- TaPtCu4 [F-43m], substitutional Ni on the Cu site (NiCu), with 6.25% nickel: PBEsol (remark: doubtful: the average over energy may be far from the value at the Fermi level itself, and can even change the other way) density of states within about 0.4 eV of the Fermi energy 0.469 states/eV per atom
- SrYGa4 [I-4m2], (100) slab, 8.4 Å thick: r²SCAN γ_surf 1.06 J m-2
- Li2ZnGeS4 [Fmm2]: PBEsol (remark: doubtful: it relaxed to a cell whose proportions differ from the given one's by over 8%) hole conductivity effective mass (directional harmonic mean) 1.298 mₑ
- Se2F [P1], substitutional Cl on the Se site (ClSe) (site 4 of 4), with 6.25% chlorine: HSE06+D3(BJ) calculated largest energy gap near the Fermi level 0.961 eV, calculated energy gap between occupied and unoccupied states 0.787 eV, net spin magnetic moment per cell 1 μB, maximum atom-resolved spin moment 0.451 μB
- Cr2Rh3Zn [P4/mmm]: r²SCAN bulk elastic modulus 194 GPa
- Mg2InSbO6 [R3]: MACE-MPA-0 (machine-learned potential) isotropic shear modulus μ (Hill approximation) 79.53 GPa, Hill-averaged Young's modulus 203.9 GPa, single-crystal elastic constant C11 272.4 GPa, single-crystal elastic constant C12 112.2 GPa, single-crystal elastic constant C13 95.92 GPa, single-crystal elastic constant C33 252.8 GPa
- Cd2Si2As3P [C2]: HSE06 hole conductivity effective mass (directional harmonic mean) 0.206 mₑ
- IrCo2Ga [F-43m], substitutional Au on the Co site (AuCo) (next to 4 Co and 4 Ir), sublattice concentration 1/16: LDA (remark: doubtful: it includes the strain energy of another functional's geometry) substitution energy 1.06 eV
- ZrCuGa [F-43m], neutral antisite Zr on the Ga sublattice (ZrGa), 48-atom host supercell: r2SCAN+SOC density of states within about 0.4 eV of the Fermi energy 0.274 states/eV per atom
- Zr3TiO8 [Cm]: PBEsol excess enthalpy over a mechanical mixture of C2/m TiO2 and C2/m ZrO2 9.737 meV per atom
- CaNbO3 [R3c]: r2SCAN+D3(BJ)-ATM E_f -3.07 eV atom⁻¹
- NbPtAu [Cmcm]: SevenNet-l3i5 (machine-learned potential) isotropic shear modulus μ (Hill approximation) 44.02 GPa, Hill-averaged Young's modulus 122.8 GPa, ν (Hill average) 0.396, longitudinal acoustic velocity (polycrystalline average) 4.011 km s⁻¹, isotropic aggregate V_S 1.668 km s⁻¹, Debye temperature (elastic) 218.6 K
- Cu4Co2SiGeO10 [Cm]: r²SCAN D_calc 5.084 g/cm3, avg. NN distance r_NN 1.797 angstrom, unit-cell parameter a 9.677 angstrom, lattice parameter b 6.020 angstrom, unit-cell edge length c 8.041 angstrom, interaxial angle β in the conventional cell 118.1 °
- IrPt2Al3 [Fmmm], substitutional Zn on the Al site (ZnAl) (next to 4 Al, 2 Ir and 6 Pt), sublattice concentration 1/12: rev-vdW-DF2 (remark: doubtful: it includes the strain energy of another functional's geometry) substitution energy 0.77 eV
- HfSn3S7Se [R3m], substitutional Sb on the Sn site (SbSn), sublattice concentration 1/12: r2SCAN+D3(BJ) substitution energy 0.95 eV
- L12 Pt3Sn [Pm-3m]: r²SCAN density of states within about 0.2 eV of the Fermi energy 0.291 states/eV per atom, average v_F 3.206 10⁵ m/s
- LaScZn4 [F-43m], substitutional Y on the Sc site (YSc), sublattice concentration 1/4: LDA density of states within about 0.4 eV of the Fermi energy 0.701 states/eV per atom
- HfSn3S6Se2 [C2/m], neutral vacancy on the S sublattice (VS) (next to 3 Sn), supercell size: 24 atoms, reference: pure elements: PET-MAD-S 1.6 (machine-learned potential) E_f 1.75 eV
- Mg3HfAu4 [P4/mmm], (110) slab, 6.9 Å thick: HSE06 (remark: doubtful: it includes the strain energy of another functional's geometry) γ_surf 1.08 J m-2
- TiNb4C4 [I4/m]: HSE06 density of states within about 0.2 eV of the Fermi energy 0.346 states/eV per atom
- GaAl3B4N8 [Cm]: vdW-DF calculated largest energy gap near the Fermi level 4.331 eV, calculated energy gap between occupied and unoccupied states 4.331 eV
- In2SnGeGa2Te6 [Amm2]: LDA cell volume per atom 27.1 Å³ per atom
- Zr6Si2O15F [Cm], two widely spaced dopants: HSE03 (remark: doubtful: it includes the strain energy of another functional's geometry) pairwise interaction energy ΔE_int (positive = repulsive) -0.901 eV
- Sc4RuAg [P4/mmm], neutral vacancy on the Ag sublattice (VAg), supercell size: 24 atoms, reference: pure elements: r2SCAN+SOC E_f 1.44 eV
- Y2PdAg [P4/mmm], neutral antisite Pd on the Y sublattice (PdY), 32-atom host supercell: r²SCAN average nearest-neighbor outward relaxation at the defect site -0.052 angstrom, greatest distance moved by any host atom 0.752 angstrom
- MgV4O10 [P-1], neutral vacancy on the vanadium sublattice (v_{V}) (4-fold site), 30-atom host supercell: HSE06 average nearest-neighbor outward relaxation at the defect site 0.501 angstrom, greatest distance moved by any host atom 0.940 angstrom
- Pt2Si3 [P63/mmc], (10-10) slab, 10.1 Å thick: r²SCAN avg. NN distance r_NN 2.401 angstrom, film thickness measured between the outermost atomic centers 8.894 angstrom, minimum nearest-neighbour distance 2.276 angstrom
- Ir2Co2NiAl5 [P2/m], (110) slab, 5.3 Å thick: PBEsol density of states within about 0.2 eV of the Fermi energy 0.610 states/eV per atom
- SrRhGa3 [I4mm], (100) slab, 6.5 Å thick: HSEsol calculated energy gap 0.00 eV
- LaNi9In2 [P4/mbm]: PBEsol+DMFT calculated energy gap 0.00 eV
- Sn2Ge3S2Se3 [Cm], (010) slab, 4.0 Å thick: PBEsol electron affinity 3.81 eV
- In4NAs3 [P21], substitutional Cd on the In site (CdIn) (site 2 of 4), sublattice concentration 1/16: LDA calculated energy gap between occupied and unoccupied states 0.000 eV